{"compound": "amorphous In-Zn oxide (In:Zn = 2:1)", "system": "O atom (bonded to 2 In and 2 Zn; 3.35 Å from the defect) at interstitial H (charge -1; as H on metal; nearest metals In at 1.8 Å, In at 2.0 Å, Zn at 2.9 Å, Zn at 3.1 Å and In at 3.4 Å)", "method": "r2SCAN meta-GGA", "remark": "not checked against measurements; a learned potential made the glass; usually not the lowest form at this charge; without the cell's charged background, about 0.2 eV higher per unit of positive charge; with the core hole its sign may differ", "O 1s XPS binding energy shift (initial-state approximation) referenced to the mean of all O sites in the defect-free film [eV]": 0.21, "change in the atom's initial-state O 1s binding energy on introducing the defect [eV]": 0.10}
{"compound": "conversion of Al(OH)2(NHAlF(OH)(H2O))(H2O) into Al(OH)2(NH2)(H2O) and AlF2(OH)(H2O) by reaction with HF in water", "system": "undissociated molecules at 1 mol/L in pure water, no explicit solvent", "method": "r2SCAN-D4/SMD//B3LYP-D4", "remark": "checked against only a few measurements; the continuum hydrates HF too weakly", "ΔG of reaction (25 °C) [kJ/mol]": -86.9}
{"compound": "reaction HiPr-amd* → iPr-amd* + H* on Al-terminated Ni2Al3(10-11)", "system": "HiPr-amd: N,N'-diisopropylacetamidine, iPr-amd: N,N'-diisopropylacetamidinate", "method": "optB88-vdW//rev-vdW-DF2", "remark": "the same calculation in rev-vdW-DF2 missed its lab check", "activation energy from the adsorbed reactant [eV]": 1.03, "transition-state energy relative to the gas-phase reactant [eV]": -1.39}
{"compound": "CuAu-I ordered In0.5Ga0.5As", "space_group": "P-4m2", "system": "In-on-As antisite (In_As), an ordered alloy, in its lowest form at each charge", "method": "HSE06 hybrid DFT", "remark": "the spin is unsure; a charge isn't stable at this strain; not checked against measurements", "formation energy at -2% (001) biaxial strain relative to the unstrained crystal, charge state +2, Fermi level at the valence band maximum [meV]": 345, "formation energy at -1% strain under uniaxial stress along [100] (tetragonal axes) relative to the unstrained crystal, charge state +2, energetically most favourable orientation, Fermi level at the valence band maximum [meV]": 87}
{"compound": "one additional Br atom incorporated in an amorphous TaN matrix", "system": "in one cell, at the highest saddle of the easiest endless path, with nearby atoms Ta 2.44, Ta 2.52, Ta 2.57, N 2.63, N 2.63, N 2.67, N 2.73, N 2.74, Ta 2.93, Ta 3.04 Å away", "method": "r2SCAN meta-GGA", "remark": "a learned potential made the glass", "Bader atomic charge q(Br) [e]": -0.53, "approx. partial volume V_Br [Å3]": 30.3, "Δr_max over all host atoms (found for N) [Å]": 2.04}
{"compound": "cubic GaAs", "system": "O on the As site complexed with a H interstitial defect (O_As–H_i), net spin 1 μB at charge +1 and 0 μB at charge 0, in a metastable form at charge 0", "method": "r2SCAN meta-GGA", "remark": "one charge is never the lowest (negative U); it has rearranged away from the named sites; this method missed its lab check", "donor level (+/0) above E_v [eV]": 0.28, "donor level (+/0) below E_c [eV]": 0.68}
{"compound": "gas-phase reaction CpIn + N2H4 → In(NH2NH) + C5H6", "method": "ωB97X-D3(BJ)", "S(products) − S(reactants) at 298 K and 1 bar [J/(mol K)]": 24.1, "zero-point energy difference (products minus reactants) [kJ/mol]": -5.4}
{"compound": "ZrC", "space_group": "Fm-3m", "system": "vacancy-mediated migration of Re, on Zr's site, paired with a vacancy of Zr", "method": "optB86b-vdW on r2SCAN geometries", "remark": "not checked against measurements", "vacancy–solute binding energy, positive for attraction [eV]": 1.26}
{"compound": "hexagonal La2O3", "space_group": "P-3m1", "system": "Bi on the La site (Bi_La), net spin 1 μB at charge +1 and 0 μB at charge 0", "method": "DD-r2SCAN", "remark": "one charge is never the lowest (negative U); such values missed their lab check", "E(q = +1, R_eq of q = 0) − E(q = +1, R_eq of q = +1) [eV]": 0.84, "Huang-Rhys parameter for charge state +1, from the relaxed geometry of charge state 0": 22, "effective vibrational energy ħΩ of the charge +1 state along the +1/0 configuration coordinate [meV]": 32, "E(q = 0, R_eq of q = +1) − E(q = 0, R_eq of q = 0) [eV]": 1.00, "Huang-Rhys parameter for charge state 0, from the relaxed geometry of charge state +1": 26, "effective vibrational energy ħΩ of the charge 0 state along the +1/0 configuration coordinate [meV]": 33}
{"compound": "diamond-cubic Ge", "space_group": "Fd-3m", "system": "substitutional Al dopant complexed with a substitutional Al dopant (Al_Ge–Al_Ge), net spin 1 μB at charge -1 and 0 μB at charge -2", "method": "HSE06 hybrid DFT", "remark": "the pair isn't bound at some charges; such values missed their lab check", "effective vibrational energy ħΩ of the charge -1 state along the -1/-2 configuration coordinate [meV]": 17, "E(q = -2, R_eq of q = -1) − E(q = -2, R_eq of q = -2) [eV]": 0.16, "Huang-Rhys parameter for charge state -2, from the relaxed geometry of charge state -1": 8.0, "effective vibrational energy ħΩ of the charge -2 state along the -1/-2 configuration coordinate [meV]": 20, "0 K emission peak width (FWHM) for capture of a CBM electron by the -1 charge state [eV]": 0.13}
{"compound": "NF3 adsorbed on W(110)-(2×1)-O with 0.5 ML O in threefold hollows", "system": "coverage 0.88 per nm², intact", "method": "r2SCAN+rVV10", "remark": "at best metastable, as a reacted form is lower in r2SCAN+rVV10", "shortest bond from adsorbate N to surface W [Å]": 2.83, "largest Δd(F-N) on adsorption [Å]": -0.010}
{"compound": "atomic nitrogen adsorbate on unpassivated NiO(100)", "system": "coverage 0.73 per nm²", "method": "r2SCAN+rVV10", "remark": "no Hubbard U; a bond of the surface opens", "shortest bond from adsorbate N to surface Ni [Å]": 1.87, "shortest bond from adsorbate N to surface O [Å]": 1.33}
{"compound": "(100)-cut slab of alpha-PbO2-type GeO2 (Pbcn) with 12 cationic layers and vacuum on both sides", "system": "indexed on a 4.3 × 5.3 × 4.8 Å cell, bare", "method": "r2SCAN+rVV10", "remark": "not checked against measurements", "average bond length d_avg of surface O coordinated to 2 metal atoms [Å]": 1.79, "average Bader charge of surface O_2c [e]": -1.16, "average bond length d_avg of surface O coordinated to 3 metal atoms [Å]": 1.89, "average Bader charge of surface O_3c [e]": -1.29}
{"compound": "hydroxyl-covered α-Al2O3(1-102) with terminal OH at 4.1/nm² and bridge-bonded OH at 4.1/nm²", "system": "band of the umbrella of CH3 bonded to Si (3 modes per cell) at the reacting site after the step O-H* + SiMe3(NMe2) → O-SiMe3* + HNMe2, 1.2 nm² cell", "method": "GGA-PBEsol", "remark": "not checked against measurements; the product may have lower forms; rough, from few k-points", "IR intensity per cell summed over both in-plane directions [km/mol]": 310}
{"compound": "reaction Ti(N(CH3)2)2Cl2* + H* → Ti(N(CH3)2)2Cl* + HCl* on Si/Ti-terminated C54-TiSi2(131) (axes a < b < c)", "method": "r2SCAN+rVV10//rev-vdW-DF2", "remark": "the same calculation in rev-vdW-DF2 missed its lab check; a reactant or product has no intact minimum", "reaction barrier referenced to the separately adsorbed reactants [eV]": 1.68}
{"compound": "rock-salt MgO", "system": "Na on the Mg site complexed with Na on the Mg site (Na_Mg–Na_Mg), in its lowest form at each charge", "method": "HSE06 hybrid DFT", "remark": "not checked against measurements", "relaxation volume ΔV_rel of the 0 charge state [Å3]": 11.7}